Na2CaGeCl6 in R3, at 0.5 GPa
functional: r2SCAN
remark: without LO-TO splitting
highest optical phonon frequency at Γ: 245 1/cm

Pt3SSe5 in P3m1
functional: r2SCAN+D3(BJ)
E_f: -0.45 eV/atom